Simulation summary

crystal & space group & functional & electron effective mass m* [mₑ] \\
\hline
C19H16N4O & Cc & r2SCAN+rVV10 & 22.00 \\
Cs5InBr6 & C2/m & r2SCAN+rVV10 & 1.50 \\
C6H8N2O3 & P-1 & r2SCAN+rVV10 & 6.90 \\
PdCdNa$_2$F$_6$ & P2$_1$/c & DFT (r2SCAN) & 8.00 \\
HfY$_3$K$_3$Se$_8$ & R-3m & r2SCAN+rVV10 & 0.64 \\
Pa$_2$CoS$_6$ & P2$_1$/c & DFT (r2SCAN) & 2.90 \\
GdLi$_3$As$_2$ & P-3m1 & DFT (r2SCAN) & 0.38 \\
Ga$_3$CuAs$_2$Se$_2$ & P-4m2 & DFT (r2SCAN) & 0.06 \\
PtAu(SO4)2 & C2/m & DFT (r2SCAN) & 3.30 \\
CdBe$_2$BaH$_8$ & P-3m1 & DFT (r2SCAN) & 0.87 \\
In$_4$K$_3$Br$_8$ & C2/m & r2SCAN+rVV10 & 4.70 \\
nickel(II) sulfate & Pmn2$_1$ & r2SCAN+U & 13.00 \\